Relaxed structures from a DFT study of these cases:
- methoxo(methyl)bis(methylcyclopentadienyl)hafnium adsorbed on Ru(0001), with a quarter layer of O in hcp hollows (2×2)
- the reaction Hf(MeCp)2Me(OMe) → Hf(MeCp)2(OMe)* + Me* (Hf(MeCp)2Me(OMe) = methoxo(methyl)bis(methylcyclopentadienyl)hafnium) on Ru(0001), with a quarter layer of O in hcp hollows (2×2)
- the reaction Hf(MeCp)2Me(OMe) → Hf(MeCp)2Me* + OMe* (Hf(MeCp)2Me(OMe) = methoxo(methyl)bis(methylcyclopentadienyl)hafnium) on Ru(0001), with a quarter layer of O in hcp hollows (2×2)

They can include metastable forms and reference structures, such as a clean host or a free molecule. Learned potentials proposed many of the starting structures, and made any amorphous part.

A slab (C14H20HfO5Ru64), relaxed in r2SCAN+rVV10 with the first 32 atoms held:
104
Lattice="10.788 0 0 -5.394 9.3427 0 0 0 30" pbc="T T F"
Ru 0 1.557 6
Ru 2.697 1.557 6
Ru 5.394 1.557 6
Ru 8.091 1.557 6
Ru -1.348 3.893 6
Ru 1.348 3.893 6
Ru 4.045 3.893 6
Ru 6.743 3.893 6
Ru -2.697 6.228 6
Ru 0 6.228 6
Ru 2.697 6.228 6
Ru 5.394 6.228 6
Ru -4.045 8.564 6
Ru -1.348 8.564 6
Ru 1.348 8.564 6
Ru 4.045 8.564 6
Ru 1.348 0.779 8.126
Ru 4.045 0.779 8.126
Ru 6.743 0.779 8.126
Ru 9.44 0.779 8.126
Ru 0 3.114 8.126
Ru 2.697 3.114 8.126
Ru 5.394 3.114 8.126
Ru 8.091 3.114 8.126
Ru -1.348 5.45 8.126
Ru 1.348 5.45 8.126
Ru 4.045 5.45 8.126
Ru 6.743 5.45 8.126
Ru -2.697 7.786 8.126
Ru 0 7.786 8.126
Ru 2.697 7.786 8.126
Ru 5.394 7.786 8.126
Ru -0.007 1.558 10.216
Ru 5.392 1.56 10.218
Ru -2.702 6.231 10.216
Ru 2.692 6.233 10.219
Ru 2.693 1.535 10.269
Ru 8.087 1.528 10.276
Ru -1.331 3.912 10.274
Ru 1.324 3.909 10.271
Ru 4.066 3.909 10.274
Ru 6.718 3.908 10.279
Ru -0.005 6.203 10.278
Ru 5.392 6.203 10.28
Ru -4.025 8.579 10.276
Ru -1.373 8.577 10.275
Ru 1.372 8.581 10.278
Ru 4.018 8.579 10.278
Ru 2.694 3.116 12.308
Ru 8.089 3.114 12.276
Ru -0.001 7.787 12.276
Ru 5.39 7.789 12.277
Ru 1.418 0.724 12.356
Ru 3.97 0.722 12.353
Ru 6.819 0.735 12.376
Ru 9.355 0.734 12.375
Ru -0.02 3.206 12.351
Ru 5.404 3.208 12.364
Ru -1.274 5.408 12.375
Ru 1.261 5.415 12.367
Ru 4.126 5.417 12.366
Ru 6.661 5.407 12.378
Ru -2.699 7.879 12.37
Ru 2.693 7.877 12.38
O -0.003 1.561 13.512
O 5.39 1.563 13.512
O -2.701 6.237 13.515
O 2.691 6.223 13.519
H 1.65 2.692 14.543
C 2.693 3.015 14.504
H 3.471 2.264 14.627
H 2.919 4.029 14.84
H -0.113 4.003 15.199
H -1.413 9.202 15.23
H 5.55 8.798 15.287
H -3.608 8.137 15.539
H 9.514 1.578 15.734
H 0.254 9.177 15.763
H 5.292 2.709 15.888
C -4.394 8.755 15.987
C -0.777 9.189 16.124
C 0.204 3.868 16.227
O 1.473 0.699 16.252
H 1.678 5.526 16.491
H -0.977 8.256 16.653
C 9.478 1.855 16.789
Hf 2.204 2.377 16.768
C 4.754 2.369 16.762
C 1.152 4.681 16.914
H -4.731 8.276 16.913
C 4.373 1.025 17.009
H 8.48 2.252 16.998
C -0.272 2.878 17.106
H 9.61 0.953 17.388
C 4.32 3.175 17.842
H 4.473 4.24 17.94
C 1.266 4.189 18.224
C 3.691 1.014 18.251
C 0.427 3.042 18.334
H 3.257 0.138 18.713
C 3.662 2.331 18.771
H 1.903 4.587 18.998
H 0.285 2.44 19.222
H 3.234 2.627 19.715

A slab (C14H20HfO5Ru64), relaxed in r2SCAN+rVV10 with the first 32 atoms held:
104
Lattice="10.788 0 0 -5.394 9.3427 0 0 0 30" pbc="T T F"
Ru 0 1.557 6
Ru 2.697 1.557 6
Ru 5.394 1.557 6
Ru 8.091 1.557 6
Ru -1.348 3.893 6
Ru 1.348 3.893 6
Ru 4.045 3.893 6
Ru 6.743 3.893 6
Ru -2.697 6.228 6
Ru 0 6.228 6
Ru 2.697 6.228 6
Ru 5.394 6.228 6
Ru -4.045 8.564 6
Ru -1.348 8.564 6
Ru 1.348 8.564 6
Ru 4.045 8.564 6
Ru 1.348 0.779 8.126
Ru 4.045 0.779 8.126
Ru 6.743 0.779 8.126
Ru 9.44 0.779 8.126
Ru 0 3.114 8.126
Ru 2.697 3.114 8.126
Ru 5.394 3.114 8.126
Ru 8.091 3.114 8.126
Ru -1.348 5.45 8.126
Ru 1.348 5.45 8.126
Ru 4.045 5.45 8.126
Ru 6.743 5.45 8.126
Ru -2.697 7.786 8.126
Ru 0 7.786 8.126
Ru 2.697 7.786 8.126
Ru 5.394 7.786 8.126
Ru -0.007 1.558 10.234
Ru 5.392 1.557 10.22
Ru -2.699 6.231 10.214
Ru 2.689 6.233 10.218
Ru 2.694 1.539 10.26
Ru 8.086 1.535 10.266
Ru -1.328 3.907 10.274
Ru 1.324 3.901 10.266
Ru 4.053 3.904 10.278
Ru 6.72 3.91 10.278
Ru -0.004 6.201 10.283
Ru 5.39 6.209 10.281
Ru -4.021 8.578 10.261
Ru -1.369 8.577 10.273
Ru 1.372 8.58 10.272
Ru 4.017 8.576 10.259
Ru 1.387 0.748 12.347
Ru 2.688 3.114 12.319
Ru 8.093 3.117 12.291
Ru 0.002 7.787 12.276
Ru 5.393 7.808 12.277
Ru -2.685 7.879 12.347
Ru 3.965 0.73 12.356
Ru 6.821 0.73 12.354
Ru 9.39 0.741 12.351
Ru -0.008 3.143 12.371
Ru 5.392 3.213 12.356
Ru -1.261 5.408 12.366
Ru 1.256 5.407 12.37
Ru 4.123 5.415 12.367
Ru 6.656 5.413 12.355
Ru 2.689 7.878 12.354
O 5.401 1.551 13.486
O -2.689 6.242 13.492
O 2.683 6.248 13.5
O -0.02 1.447 13.807
H 7.826 2.862 14.359
C 2.791 3.162 14.449
H 6.13 7.578 14.379
H 2.009 2.509 14.841
H 3.76 2.8 14.802
H 2.63 4.178 14.821
H 2.894 0.27 14.863
H 7.818 4.552 14.987
H -0.055 3.974 15.077
O 8.272 0.445 15.324
C 7.817 3.503 15.278
C 5.874 8.01 15.347
H 1.651 8.132 15.275
H 6.233 0.348 15.527
Hf 10.109 0.926 15.73
H 6.859 3.261 15.743
H 3.843 7.207 15.71
H -1.975 8.243 15.821
C -2.602 9.14 15.845
C 1.737 9.11 15.767
C -0.454 3.439 15.93
C 4.703 7.746 16.081
C -1.822 3.158 16.155
C -4.015 8.772 16.152
H 3.193 0.481 16.595
H 1.771 8.946 16.852
C 0.303 2.875 16.986
H 1.376 2.93 17.093
C 4.835 8.377 17.338
C 8.883 2.418 17.362
C -4.668 8.984 17.382
H 7.97 2.032 17.792
C -0.606 2.259 17.881
H 4.099 8.383 18.129
H 1.16 0.161 18.221
H -0.355 1.759 18.803

A slab (C14H20HfO5Ru64), relaxed in r2SCAN+rVV10 with the first 32 atoms held:
104
Lattice="10.788 0 0 -5.394 9.3427 0 0 0 30" pbc="T T F"
Ru 0 1.557 6
Ru 2.697 1.557 6
Ru 5.394 1.557 6
Ru 8.091 1.557 6
Ru -1.348 3.893 6
Ru 1.348 3.893 6
Ru 4.045 3.893 6
Ru 6.743 3.893 6
Ru -2.697 6.228 6
Ru 0 6.228 6
Ru 2.697 6.228 6
Ru 5.394 6.228 6
Ru -4.045 8.564 6
Ru -1.348 8.564 6
Ru 1.348 8.564 6
Ru 4.045 8.564 6
Ru 1.348 0.779 8.126
Ru 4.045 0.779 8.126
Ru 6.743 0.779 8.126
Ru 9.44 0.779 8.126
Ru 0 3.114 8.126
Ru 2.697 3.114 8.126
Ru 5.394 3.114 8.126
Ru 8.091 3.114 8.126
Ru -1.348 5.45 8.126
Ru 1.348 5.45 8.126
Ru 4.045 5.45 8.126
Ru 6.743 5.45 8.126
Ru -2.697 7.786 8.126
Ru 0 7.786 8.126
Ru 2.697 7.786 8.126
Ru 5.394 7.786 8.126
Ru -0.004 1.559 10.221
Ru 5.386 1.559 10.216
Ru -2.7 6.234 10.217
Ru 2.691 6.232 10.216
Ru 2.693 1.529 10.278
Ru 8.09 1.533 10.271
Ru -1.328 3.908 10.273
Ru 1.324 3.908 10.28
Ru 4.064 3.91 10.275
Ru 6.718 3.906 10.269
Ru -0.002 6.203 10.279
Ru 5.388 6.204 10.275
Ru -4.023 8.582 10.278
Ru -1.376 8.58 10.276
Ru 1.369 8.576 10.275
Ru 4.02 8.579 10.279
Ru 2.695 3.115 12.278
Ru 8.087 3.119 12.307
Ru -0.005 7.789 12.276
Ru 5.392 7.789 12.276
Ru 1.421 0.736 12.38
Ru 3.962 0.734 12.375
Ru 6.808 0.722 12.351
Ru 9.363 0.726 12.367
Ru 0.008 3.207 12.367
Ru 5.378 3.208 12.356
Ru -1.266 5.417 12.362
Ru 1.267 5.407 12.378
Ru 4.121 5.408 12.37
Ru 6.653 5.419 12.352
Ru -2.7 7.882 12.377
Ru 2.694 7.878 12.375
O -0.012 1.562 13.52
O 5.392 1.561 13.514
O -2.698 6.229 13.511
O 2.698 6.23 13.515
H 7.2 2.429 14.543
C 8.005 3.169 14.502
H 7.747 4.217 14.63
H 8.996 2.852 14.836
H 7.425 0.239 15.188
H 5.978 5.903 15.232
H 3.661 2.803 15.284
H 3.932 4.538 15.557
H 4.754 0.477 15.752
H -4.04 7.352 15.84
H -1.723 5.554 15.888
C 4.056 3.541 15.993
C 7.482 0.58 16.215
C 6.256 6.428 16.153
O 5.402 3.28 16.26
H 9.663 1.002 16.457
H 5.334 6.681 16.677
C 4.985 0.302 16.804
Hf 7.221 3.058 16.768
C -2.283 5.26 16.765
C 8.672 0.978 16.891
H 3.469 3.486 16.917
C 7.155 5.611 17.024
H -0.575 8.583 17.011
C 6.398 0.671 17.107
H 4.283 0.873 17.412
C -1.8 4.472 17.838
H -0.805 4.063 17.926
C 8.321 1.322 18.206
C 6.908 1.186 18.331
C 6.81 5.023 18.266
H 5.839 5.091 18.736
C 7.934 4.328 18.773
H 8.997 1.665 18.973
H 6.328 1.366 19.226
H 7.98 3.803 19.714

A slab (C14H20HfO5Ru64), relaxed in r2SCAN+rVV10 with the first 32 atoms held:
104
Lattice="10.788 0 0 -5.394 9.3427 0 0 0 30" pbc="T T F"
Ru 0 1.557 6
Ru 2.697 1.557 6
Ru 5.394 1.557 6
Ru 8.091 1.557 6
Ru -1.348 3.893 6
Ru 1.348 3.893 6
Ru 4.045 3.893 6
Ru 6.743 3.893 6
Ru -2.697 6.228 6
Ru 0 6.228 6
Ru 2.697 6.228 6
Ru 5.394 6.228 6
Ru -4.045 8.564 6
Ru -1.348 8.564 6
Ru 1.348 8.564 6
Ru 4.045 8.564 6
Ru 1.348 0.779 8.126
Ru 4.045 0.779 8.126
Ru 6.743 0.779 8.126
Ru 9.44 0.779 8.126
Ru 0 3.114 8.126
Ru 2.697 3.114 8.126
Ru 5.394 3.114 8.126
Ru 8.091 3.114 8.126
Ru -1.348 5.45 8.126
Ru 1.348 5.45 8.126
Ru 4.045 5.45 8.126
Ru 6.743 5.45 8.126
Ru -2.697 7.786 8.126
Ru 0 7.786 8.126
Ru 2.697 7.786 8.126
Ru 5.394 7.786 8.126
Ru -0.002 1.559 10.24
Ru 5.388 1.557 10.215
Ru -2.699 6.234 10.214
Ru 2.69 6.233 10.211
Ru 2.69 1.53 10.273
Ru 8.088 1.536 10.261
Ru -1.331 3.906 10.261
Ru 1.323 3.908 10.271
Ru 4.063 3.906 10.272
Ru 6.728 3.902 10.272
Ru -0.003 6.204 10.277
Ru 5.391 6.207 10.272
Ru -4.026 8.585 10.273
Ru -1.376 8.58 10.276
Ru 1.368 8.579 10.278
Ru 4.02 8.578 10.272
Ru 2.69 3.113 12.29
Ru 8.088 3.116 12.313
Ru 5.39 3.209 12.35
Ru 4.121 5.406 12.335
Ru 6.661 5.407 12.35
Ru -0.003 7.787 12.278
Ru 5.391 7.793 12.293
Ru 3.963 0.726 12.356
Ru 6.817 0.727 12.363
Ru 1.393 0.755 12.379
Ru 9.397 0.759 12.361
Ru -0.004 3.162 12.362
Ru -1.265 5.411 12.361
Ru 1.259 5.414 12.357
Ru -2.691 7.885 12.357
Ru 2.683 7.883 12.357
O 5.378 1.55 13.49
O -2.697 6.247 13.489
O 2.69 6.233 13.491
O -0.018 1.568 13.811
H 2.891 2.695 14.304
H 5.898 7.862 14.29
C 7.958 3.192 14.439
H 8.808 2.634 14.839
H 7.037 2.727 14.801
H 8.014 4.222 14.802
H 0.284 4.38 14.826
H 3.302 4.381 14.829
H 4.598 6.683 14.769
H 3.095 9.259 14.859
C 5.357 7.368 15.144
C 3.052 3.381 15.18
H 3.989 0.204 15.408
O 1.963 0.465 15.601
H 6.144 6.786 15.628
H -2.349 8.059 15.61
H 3.927 2.95 15.671
C 0.57 3.896 15.753
C 3.676 9.247 15.774
Hf 0.308 1.396 15.892
C -2.268 9.107 15.923
C 4.773 8.393 16.042
C 1.855 3.385 16.055
C 8.865 0.743 16.895
C -0.281 3.666 16.861
H -1.321 3.947 16.926
H 8.097 1.496 16.986
H -2.079 9.138 17.004
C 5.248 8.717 17.338
C 1.786 2.827 17.357
H -4.694 8.253 17.825
C 9.83 0.398 17.869
H 2.604 2.337 17.867
C 0.482 3.02 17.859
H 0.136 2.739 18.839
H 9.92 0.825 18.854

A slab (C14H20HfO5Ru64), relaxed in r2SCAN+rVV10 with the first 32 atoms held:
104
Lattice="10.788 0 0 -5.394 9.3427 0 0 0 30" pbc="T T F"
Ru 0 1.557 6
Ru 2.697 1.557 6
Ru 5.394 1.557 6
Ru 8.091 1.557 6
Ru -1.348 3.893 6
Ru 1.348 3.893 6
Ru 4.045 3.893 6
Ru 6.743 3.893 6
Ru -2.697 6.228 6
Ru 0 6.228 6
Ru 2.697 6.228 6
Ru 5.394 6.228 6
Ru -4.045 8.564 6
Ru -1.348 8.564 6
Ru 1.348 8.564 6
Ru 4.045 8.564 6
Ru 1.348 0.779 8.126
Ru 4.045 0.779 8.126
Ru 6.743 0.779 8.126
Ru 9.44 0.779 8.126
Ru 0 3.114 8.126
Ru 2.697 3.114 8.126
Ru 5.394 3.114 8.126
Ru 8.091 3.114 8.126
Ru -1.348 5.45 8.126
Ru 1.348 5.45 8.126
Ru 4.045 5.45 8.126
Ru 6.743 5.45 8.126
Ru -2.697 7.786 8.126
Ru 0 7.786 8.126
Ru 2.697 7.786 8.126
Ru 5.394 7.786 8.126
Ru 0.001 1.557 10.237
Ru 5.384 1.555 10.219
Ru -2.7 6.238 10.219
Ru 2.695 6.229 10.209
Ru 2.678 1.527 10.294
Ru 8.078 1.533 10.263
Ru -1.334 3.917 10.263
Ru 1.328 3.906 10.267
Ru 4.07 3.905 10.276
Ru 6.719 3.906 10.284
Ru -0.004 6.202 10.265
Ru 5.396 6.2 10.276
Ru -4.029 8.595 10.294
Ru -1.383 8.584 10.268
Ru 1.37 8.581 10.264
Ru 4.024 8.576 10.267
Ru 9.335 0.726 12.328
Ru 2.698 3.121 12.3
Ru 8.104 3.107 12.306
Ru -0.008 3.231 12.327
Ru 4.129 5.403 12.341
Ru 0.001 7.786 12.26
Ru 5.389 7.78 12.298
Ru 2.688 7.871 12.349
Ru 3.986 0.724 12.351
Ru 6.81 0.717 12.358
Ru 5.398 3.205 12.363
Ru -1.262 5.422 12.358
Ru 1.268 5.415 12.351
Ru 6.666 5.401 12.364
Ru -2.679 7.865 12.351
Ru 1.445 0.72 12.562
O 5.401 1.56 13.508
O -2.696 6.219 13.508
O 2.7 6.227 13.501
O -0.164 1.652 13.581
H 2.799 2.596 14.268
H 5.882 7.921 14.291
H 8.152 2.043 14.409
H -1.711 3.624 14.422
O 1.558 0.64 14.786
H 3.217 4.295 14.785
H 4.663 6.696 14.851
H 2.895 8.931 14.924
C 8.684 2.788 15.027
H 0.425 4.707 14.981
C 2.981 3.291 15.134
H -2.655 8.305 15.105
H 3.594 0.509 15.184
C 5.394 7.435 15.177
C 2.645 0.009 15.423
H 3.868 2.871 15.611
H 7.954 3.21 15.723
H 6.219 6.917 15.669
Hf -0.164 1.643 15.776
C 0.627 4.07 15.832
C 3.52 9.089 15.794
C 1.795 3.306 16.024
C 4.759 8.463 16.036
H 2.515 0.023 16.51
C 8.607 0.584 16.895
H 7.713 1.177 17.004
C -0.222 3.885 16.953
H -1.179 4.359 17.102
C 1.642 2.598 17.246
C 5.252 8.967 17.271
H 2.381 1.948 17.691
C 9.661 0.486 17.817
C 0.421 3.003 17.838
H -4.621 8.659 17.754
H 9.7 0.96 18.782
H 0.06 2.705 18.806

A slab (C14H20HfO5Ru64), relaxed in r2SCAN+rVV10 with the first 32 atoms held:
104
Lattice="10.788 0 0 -5.394 9.3427 0 0 0 30" pbc="T T F"
Ru 0 1.557 6
Ru 2.697 1.557 6
Ru 5.394 1.557 6
Ru 8.091 1.557 6
Ru -1.348 3.893 6
Ru 1.348 3.893 6
Ru 4.045 3.893 6
Ru 6.743 3.893 6
Ru -2.697 6.228 6
Ru 0 6.228 6
Ru 2.697 6.228 6
Ru 5.394 6.228 6
Ru -4.045 8.564 6
Ru -1.348 8.564 6
Ru 1.348 8.564 6
Ru 4.045 8.564 6
Ru 1.348 0.779 8.126
Ru 4.045 0.779 8.126
Ru 6.743 0.779 8.126
Ru 9.44 0.779 8.126
Ru 0 3.114 8.126
Ru 2.697 3.114 8.126
Ru 5.394 3.114 8.126
Ru 8.091 3.114 8.126
Ru -1.348 5.45 8.126
Ru 1.348 5.45 8.126
Ru 4.045 5.45 8.126
Ru 6.743 5.45 8.126
Ru -2.697 7.786 8.126
Ru 0 7.786 8.126
Ru 2.697 7.786 8.126
Ru 5.394 7.786 8.126
Ru 0.001 1.557 10.237
Ru 5.383 1.555 10.219
Ru -2.701 6.239 10.219
Ru 2.695 6.229 10.209
Ru 2.678 1.528 10.295
Ru 8.077 1.533 10.263
Ru -1.334 3.916 10.264
Ru 1.328 3.907 10.267
Ru 4.07 3.906 10.276
Ru 6.72 3.906 10.284
Ru -0.003 6.202 10.265
Ru 5.395 6.201 10.277
Ru -4.029 8.595 10.294
Ru -1.383 8.585 10.268
Ru 1.369 8.581 10.264
Ru 4.025 8.575 10.266
Ru 9.335 0.727 12.327
Ru 2.698 3.121 12.301
Ru 8.104 3.106 12.306
Ru -0.008 3.231 12.327
Ru 4.13 5.403 12.343
Ru 0.001 7.786 12.26
Ru 5.388 7.781 12.297
Ru 2.688 7.87 12.348
Ru 3.986 0.723 12.351
Ru 6.81 0.717 12.358
Ru 5.398 3.204 12.363
Ru -1.262 5.422 12.357
Ru 1.268 5.416 12.351
Ru 6.665 5.401 12.363
Ru -2.68 7.864 12.351
Ru 1.445 0.72 12.563
O 5.4 1.559 13.509
O -2.698 6.219 13.507
O 2.701 6.227 13.501
O -0.163 1.654 13.581
H 2.795 2.593 14.259
H 5.861 7.907 14.299
H 8.178 2.093 14.384
H -1.679 3.67 14.45
O 1.552 0.631 14.787
H 3.209 4.295 14.775
H 4.683 6.668 14.901
H 2.907 8.929 14.888
C 8.707 2.823 15.029
H 0.43 4.715 15.024
C 2.983 3.289 15.124
H -2.634 8.308 15.061
H 3.579 0.524 15.234
C 5.398 7.432 15.204
C -2.758 9.337 15.424
H 3.878 2.873 15.59
H 7.967 3.23 15.725
H 6.242 6.949 15.698
Hf -0.162 1.644 15.777
C 3.514 9.092 15.77
C 0.641 4.064 15.863
C 1.809 3.294 16.028
C 4.748 8.467 16.043
H -2.919 9.295 16.506
C 8.577 0.596 16.856
H 7.68 1.186 16.942
C -0.195 3.863 16.992
C 1.67 2.568 17.242
H -1.149 4.336 17.161
C 5.215 8.981 17.283
H 2.413 1.909 17.666
C 9.612 0.507 17.801
H -4.67 8.676 17.79
C 0.459 2.968 17.856
H 9.629 0.991 18.762
H 0.112 2.653 18.824

A slab (C14H20HfO5Ru64), relaxed in r2SCAN+rVV10 with the first 32 atoms held:
104
Lattice="10.788 0 0 -5.394 9.3427 0 0 0 30" pbc="T T F"
Ru 0 1.557 6
Ru 2.697 1.557 6
Ru 5.394 1.557 6
Ru 8.091 1.557 6
Ru -1.348 3.893 6
Ru 1.348 3.893 6
Ru 4.045 3.893 6
Ru 6.743 3.893 6
Ru -2.697 6.228 6
Ru 0 6.228 6
Ru 2.697 6.228 6
Ru 5.394 6.228 6
Ru -4.045 8.564 6
Ru -1.348 8.564 6
Ru 1.348 8.564 6
Ru 4.045 8.564 6
Ru 1.348 0.779 8.126
Ru 4.045 0.779 8.126
Ru 6.743 0.779 8.126
Ru 9.44 0.779 8.126
Ru 0 3.114 8.126
Ru 2.697 3.114 8.126
Ru 5.394 3.114 8.126
Ru 8.091 3.114 8.126
Ru -1.348 5.45 8.126
Ru 1.348 5.45 8.126
Ru 4.045 5.45 8.126
Ru 6.743 5.45 8.126
Ru -2.697 7.786 8.126
Ru 0 7.786 8.126
Ru 2.697 7.786 8.126
Ru 5.394 7.786 8.126
Ru -0.002 1.558 10.235
Ru 5.389 1.557 10.218
Ru -2.701 6.234 10.215
Ru 2.692 6.233 10.212
Ru 2.696 1.53 10.265
Ru 8.092 1.537 10.265
Ru -1.335 3.906 10.261
Ru 1.323 3.912 10.264
Ru 4.062 3.905 10.281
Ru 6.725 3.9 10.276
Ru -0.004 6.206 10.276
Ru 5.388 6.205 10.277
Ru -4.025 8.579 10.269
Ru -1.375 8.581 10.273
Ru 1.371 8.58 10.281
Ru 4.022 8.58 10.274
Ru 2.676 3.109 12.277
Ru 8.089 3.117 12.318
Ru 0.002 3.176 12.349
Ru -0.004 7.79 12.277
Ru 5.39 7.793 12.293
Ru 3.964 0.73 12.36
Ru 6.824 0.726 12.366
Ru 1.411 0.752 12.365
Ru 9.401 0.756 12.368
Ru 5.382 3.205 12.366
Ru -1.267 5.41 12.36
Ru 1.258 5.418 12.355
Ru 4.117 5.399 12.354
Ru 6.655 5.405 12.354
Ru -2.694 7.883 12.351
Ru 2.688 7.886 12.363
O 5.385 1.541 13.495
O -2.698 6.243 13.486
O 2.685 6.238 13.49
O 0.054 1.587 13.772
C 7.994 3.197 14.448
H 5.86 7.758 14.356
H 2.569 3.826 14.467
H 7.2 2.545 14.824
H 8.953 2.854 14.842
H 7.818 4.217 14.799
H 4.416 6.849 14.942
H 8.663 0.189 15.016
H 0.019 4.467 15.084
C 5.296 7.407 15.26
H -1.238 8.894 15.338
C 2.049 3.583 15.393
O 2.267 0.337 15.499
H -2.54 7.703 15.497
H 4.396 2.092 15.627
C 0.722 3.966 15.737
H 5.99 6.721 15.748
Hf 0.713 1.441 15.765
C -2.197 8.689 15.828
C 9.312 0.171 15.884
C 4.933 8.559 16.128
C 2.661 2.984 16.512
C 4.071 2.51 16.581
H 4.734 3.349 16.815
C 9.305 1.106 16.943
H -2.028 8.66 16.911
H 8.634 1.946 17.035
C 0.502 3.576 17.068
H 4.204 1.754 17.356
C 5.553 8.912 17.355
C 1.688 2.939 17.537
H -0.409 3.722 17.628
H -4.408 8.386 17.809
C 10.312 0.723 17.862
H 1.846 2.533 18.526
H -0.237 1.224 18.786

A slab (C14H20HfO5Ru64), relaxed in r2SCAN+rVV10 with the first 32 atoms held:
104
Lattice="10.788 0 0 -5.394 9.3427 0 0 0 30" pbc="T T F"
Ru 0 1.557 6
Ru 2.697 1.557 6
Ru 5.394 1.557 6
Ru 8.091 1.557 6
Ru -1.348 3.893 6
Ru 1.348 3.893 6
Ru 4.045 3.893 6
Ru 6.743 3.893 6
Ru -2.697 6.228 6
Ru 0 6.228 6
Ru 2.697 6.228 6
Ru 5.394 6.228 6
Ru -4.045 8.564 6
Ru -1.348 8.564 6
Ru 1.348 8.564 6
Ru 4.045 8.564 6
Ru 1.348 0.779 8.126
Ru 4.045 0.779 8.126
Ru 6.743 0.779 8.126
Ru 9.44 0.779 8.126
Ru 0 3.114 8.126
Ru 2.697 3.114 8.126
Ru 5.394 3.114 8.126
Ru 8.091 3.114 8.126
Ru -1.348 5.45 8.126
Ru 1.348 5.45 8.126
Ru 4.045 5.45 8.126
Ru 6.743 5.45 8.126
Ru -2.697 7.786 8.126
Ru 0 7.786 8.126
Ru 2.697 7.786 8.126
Ru 5.394 7.786 8.126
Ru -0.007 1.556 10.237
Ru 5.394 1.555 10.232
Ru -2.7 6.233 10.229
Ru 2.69 6.228 10.212
Ru 2.693 1.522 10.264
Ru 8.088 1.533 10.283
Ru -1.328 3.907 10.264
Ru 1.317 3.907 10.273
Ru 4.071 3.908 10.27
Ru 6.716 3.906 10.263
Ru 0 6.201 10.264
Ru 5.384 6.203 10.257
Ru -4.037 8.585 10.255
Ru -1.365 8.584 10.261
Ru 1.369 8.578 10.28
Ru 4.019 8.579 10.277
Ru 2.695 3.134 12.266
Ru 8.083 3.124 12.303
Ru 0.002 3.211 12.349
Ru -1.322 5.433 12.345
Ru 6.707 5.448 12.336
Ru -2.711 7.758 12.303
Ru -0.013 7.775 12.288
Ru 5.397 7.778 12.259
Ru 1.424 0.733 12.408
Ru 3.961 0.747 12.396
Ru 6.821 0.734 12.367
Ru 9.361 0.727 12.378
Ru 5.385 3.217 12.352
Ru 1.272 5.402 12.352
Ru 4.114 5.406 12.35
Ru 2.705 7.88 12.369
O -0.037 1.593 13.512
O 5.429 1.592 13.507
O 2.687 6.223 13.505
O -2.687 6.234 13.844
O 2.708 0.688 14.113
H 7.375 3.337 14.215
H -0.733 7.914 14.222
H 2.752 2.793 14.385
H 5.194 6.304 14.604
H -1.649 3.06 14.669
H 0.976 7.749 14.819
C 2.699 1.818 14.945
H 0.362 4.927 14.932
C 8.142 3.317 15.038
C -0.068 7.841 15.126
H -4.3 8.709 15.345
H 1.772 1.85 15.526
H 3.574 1.805 15.603
H 5.378 3.816 15.567
C 5.604 6.025 15.567
H -0.199 8.805 15.619
H 7.804 2.49 15.671
Hf -2.726 5.475 15.726
C -0.17 5.333 15.782
C -0.477 6.698 15.984
C 5.693 4.715 16.077
C -4.587 8.416 16.358
C 6.153 6.93 16.509
H 5.216 8.852 16.554
C -0.667 4.591 16.882
H -0.581 3.523 17.012
H -3.877 8.867 17.055
C -1.211 6.788 17.195
C 6.291 4.795 17.36
C 6.551 6.159 17.628
H -1.58 7.705 17.632
C -1.292 5.49 17.766
H 6.517 3.962 18.009
H 6.999 6.556 18.527
H -1.764 5.234 18.702
